crystal & case & method & remark & result \\
\hline
the transition state for diffusion of N into the Si-terminated ZrSi2(021) surface & axes c < a < b, the most weakly bound atom of an adsorbed layer of 9.8 N atoms/nm² (6 per cell), with the others left on the surface, between its most stable site up to 2.58 Å deep and that 2.58 to 5.16 Å deep & rev-vdW-DF2 & the layer reconstructs the surface, and other reconstructions may be lower & vertical position of N above the clean surface's outermost atoms -2.95 Å; shortest N–Si distance 1.89 Å; shortest N–Zr distance 2.10 Å; distance from N to its nearest N neighbor in the adlayer 3.57 Å; AIM atomic charge q_N -1.97 e \\
subsurface nitrogen occupying an interstitial position in Si-terminated PtSi(011) & axes b < a < c, 1.3 N atoms/nm², most stable site 2.37 to 4.73 Å deep & rev-vdW-DF2 & - & vertical position of N above the clean surface's outermost atoms -4.68 Å; shortest N–Si distance 1.76 Å; shortest N–Pt distance 2.12 Å; AIM atomic charge q_N -1.99 e \\
subsurface interstitial N under the Cu(111) surface & the most weakly bound atom of an adsorbed layer of 9.9 N atoms/nm² (5 per cell), with the others left on the surface, most stable site 2.15 to 4.3 Å deep & rev-vdW-DF2 & the layer reconstructs the surface, and other reconstructions may be lower; metastable, as a structure with two adatoms bonded lies lower & vertical position of N above the clean surface's outermost atoms -2.95 Å; shortest N–Cu distance 1.91 Å; distance from N to its nearest N neighbor in the adlayer 4.41 Å; AIM atomic charge q_N -1.13 e \\